Computed values

MgTi<sub>2</sub>FeIr<sub>2</sub>Ga<sub>2</sub> [P-4m2] / r2SCAN meta-GGA / average spin moment per Fe atom including induced moments: 2.4 μB
Ni<sub>6</sub>CuAl<sub>5</sub> [Immm] / r2SCAN meta-GGA / Ni 3d PDOS per atom integrated over occupied states: 9.0 / DOS-weighted average of E − E<sub>F</sub> over occupied Ni 3d states: -2.27 eV / Cu 3d PDOS per atom integrated over occupied states: 9.7 / DOS-weighted average of E − E<sub>F</sub> over occupied Cu 3d states: -3.08 eV / Al 3p PDOS per atom integrated over occupied states: 2.5 / DOS-weighted average of E − E<sub>F</sub> over occupied Al 3p states: -4.47 eV
SrAl<sub>2</sub>S<sub>4</sub> [I422] / r2SCAN meta-GGA / ab-plane hole mass: 1.2 mₑ / m<sub>h</sub>* along c: 2.1 mₑ
Ac(HSO4)3 [P63] / r2SCAN meta-GGA / nearest-neighbour bond length d(H–O): 0.98 Å / nearest-neighbour bond length d(S–O): 1.45 Å / nearest-neighbour bond length d(Ac–O): 2.57 Å